First-principles data

CH3C(CH3)NH(a) → CH3C(CH2)NH(a) + H(a) on HfN(100)-Hf/N; rev-vdW-DF2 (remark: this method missed its lab check; the barrier may be far too high, as the path may not begin at the reactant's lowest pose); activation barrier from the adsorbed reactant 1.00 eV; energy of the transition state relative to the gas-phase reactant -0.78 eV
decomposition of adsorbed Ir(cyclo[C(CH2)CHCHCHCH])(1,3-cyclohexadiene) to adsorbed Ir(1,3-cyclohexadiene) and adsorbed cyclo[C(CH2)CHCHCHCH] on the (100) surface of iridium, chd: 1,3-cyclohexadiene; RPBE//rev-vdW-DF2 (remark: an adsorbate's ring lies on the surface, and has nearly left its metal; the barrier may be far too high, as the path may not begin at the reactant's lowest pose); activation barrier from the adsorbed reactant 1.32 eV
BH2OC(CH3)(CHC(CH3)(O))* → BHOC(CH3)(CHC(CH3)(O))* + H* on Mo(111); optB88-vdW//rev-vdW-DF2 (remark: the same calculation in rev-vdW-DF2 missed its lab check; a lower, chelated state may have been missed); activation barrier from the adsorbed reactant 0.07 eV
reaction [CH3][N]1[SiH]2[N]([CH3])[C]12[CH3]* → [CH3][N]1[Si]2[N]([CH3])[C]12[CH3]* + H* on Co(0001); r2SCAN+rVV10//rev-vdW-DF2 (remark: the same calculation in rev-vdW-DF2 missed its lab check; it probably has a faster way to split); activation barrier from the adsorbed reactant 0.04 eV; energy of the transition state relative to the gas-phase reactant -3.67 eV
formation of cyclo[CCCH2CHCHCHCHCH]* and H* from cyclo[CCHCH2CHCHCHCHCH]* on the Rh(100) facet; rev-vdW-DF2 (remark: this method missed its lab check); activation barrier from the adsorbed reactant 0.46 eV
the reaction N2H4* → 2 NH2* on Ru(10-15) precovered with 1.8 acac per nm², 1.69 nm² cell, acac: acetylacetonate; r2SCAN+rVV10//rev-vdW-DF2 (remark: the same calculation in rev-vdW-DF2 missed its lab check on clean surfaces' barriers); activation barrier from the adsorbed reactant 0.53 eV; reverse activation barrier from the separately adsorbed products 2.82 eV
SiBr3CH3* dissociation to SiBr2CH3* + Br* over Si-terminated HfSi(210) (lattice constants b < c < a); r2SCAN+rVV10//rev-vdW-DF2 (remark: the same calculation in rev-vdW-DF2 missed its lab check; the saddle is mainly another motion than the bond's breaking); activation barrier from the adsorbed reactant 0.20 eV; energy of the transition state relative to the gas-phase reactant -0.71 eV
surface reaction Zr(C2H5)I3* → Zr(C2H4)I3* + H* on aluminum-terminated D023-ZrAl3(110); r2SCAN+rVV10//rev-vdW-DF2 (remark: the same calculation in rev-vdW-DF2 missed its lab check; the barrier may be too low, as DFT didn't follow the whole path); activation barrier from the adsorbed reactant 0.70 eV
elementary step HCN* → CH* + N* on the N-precovered (2.0 per nm²) Si-terminated NbSi2(10-12) surface, slab cell with a surface area of 1.53 nm²; RPBE//rev-vdW-DF2 (remark: the surface itself rearranges; the search may have missed a lower arrangement of the layer); activation barrier from the adsorbed reactant 0.98 eV; reverse activation barrier from the separately adsorbed products 1.72 eV; energy of the transition state less that on the clean surface, both relative to the gas 0.19 eV
SiCl4* → SiCl3* + Cl* on the Si-terminated CoSi2(111) surface with 6.3 CH2CHCH2/nm² preadsorbed, slab cell with a surface area of 1.12 nm²; optB88-vdW//rev-vdW-DF2 (remark: the same calculation in rev-vdW-DF2 missed its lab check on clean surfaces' barriers; the surface itself rearranges; the barrier may be too high, as the path starts above the reactants' lowest state; the layer rearranges into a higher form than its reference, and a lower one may exist; the search may have missed a lower arrangement of the layer; the barrier may be too low, as DFT didn't follow the whole path); activation barrier from the adsorbed reactant 2.32 eV
surface reaction cyclo[CH(SiH3)CHCHCHCH]* → (Cp)* + SiH3* over the (110) surface of tetragonal MoSi2, Mo/Si-terminated; r2SCAN+rVV10//rev-vdW-DF2 (remark: the same calculation in rev-vdW-DF2 missed its lab check; the barrier may be far too high, as the path may not begin at the reactant's lowest pose); activation barrier from the adsorbed reactant 1.19 eV; energy of the transition state relative to the gas-phase reactant -1.42 eV
elementary step SiH2I2* → SiHI2* + H* on the Ir-precovered (19.1 per nm²) Si-terminated IrSi(011) surface, axes b < a < c, slab cell with a surface area of 1.57 nm²; rev-vdW-DF2 (remark: this method missed its lab check on clean surfaces' barriers; it may split as it lands; the saddle has no imaginary mode on a rigid slab; the surface itself rearranges); activation barrier from the adsorbed reactant 0.24 eV
the reaction Ti(C6H6)2* → Ti(cyclo[CCHCHCHCHCH])(C6H6)* + H* on Si-terminated C54-TiSi2(111) precovered with 7.7 CH3 per nm², 1.82 nm² cell; RPBE//rev-vdW-DF2 (remark: the surface itself rearranges; the layer rearranges into a higher form than its reference, and a lower one may exist; the barrier may be too low, as DFT didn't follow the whole path; the reactant is unbound in this method, so this means little); activation barrier from the adsorbed reactant 4.13 eV
reaction Al(dmap)(CH3)2* → Al(dmap)(CH3)* + CH3* on Al-terminated θ-CuAl2(001) precovered with 3.3 dmap per nm², 1.83 nm² cell, dmap: 1-dimethylamino-2-propoxide; rev-vdW-DF2 (remark: this method missed its lab check on clean surfaces' barriers; the surface itself rearranges; the layer rearranges into a higher form than its reference, and a lower one may exist); activation barrier from the adsorbed reactant 2.28 eV; reverse activation barrier from the separately adsorbed products 0.95 eV; energy of the transition state relative to the gas-phase reactant 1.70 eV
reaction Ru(acac)2(CO)2* → Ru(acac)(CO)2* + acac* on Al-terminated RuAl(100) precovered with 1.9 CH3CH(CH2)CH3 per nm², 1.61 nm² cell, acac: acetylacetonate; r2SCAN+rVV10//rev-vdW-DF2 (remark: the same calculation in rev-vdW-DF2 missed its lab check on clean surfaces' barriers); activation barrier from the adsorbed reactant 0.28 eV
the reaction CH4* → CH3* + H* on Al-terminated NiAl(100); rev-vdW-DF2 (remark: this method missed its lab check); activation barrier from the adsorbed reactant 0.91 eV; energy of the transition state relative to the gas-phase reactant 0.81 eV
the reaction SiH3N(CH3)2* → N(CH3)2* + SiH3* on Si-terminated NiSi2(111) precovered with 8.7 Cl per nm², 1.15 nm² cell; RPBE//rev-vdW-DF2 (remark: the surface itself rearranges; the reactant is unbound in this method, so this means little); activation barrier from the adsorbed reactant 4.59 eV
reaction Rh(PF3)* → Rh* + PF3* on Si-terminated MnP-type RhSi(011) (axes b < a < c) precovered with 15.2 Si per nm², slab cell with a surface area of 1.58 nm²; RPBE//rev-vdW-DF2 (remark: the surface itself rearranges; only an estimate, as no saddle converged); activation barrier from the adsorbed reactant 1.61 eV; reverse activation barrier from the separately adsorbed products 0.24 eV
the reaction cyclo[CH2CH2CH2CH2CH2CH2CH2CH]* → cyclo[CH2CH2CH2CH2CH2CH2CHCH]* + H* on Pt(111); rev-vdW-DF2 (remark: this method missed its lab check); activation barrier from the adsorbed reactant 0.55 eV
Al–CH3 bond cleavage in Al(acac)(CH3)2* giving Al(acac)(CH3)* + CH3* on Ni(111), acac: acetylacetonate; RPBE//rev-vdW-DF2 (remark: a pose with a barely broken bond is lower; DFT didn't follow the whole path; the reactant is unbound in this method, so this means little); activation barrier from the adsorbed reactant 0.28 eV